Task: estimate the r2SCAN+rVV10 result for Hg2CrF2 (P4/mbm, no. 127).
Answer: energy of formation -1.49 eV per atom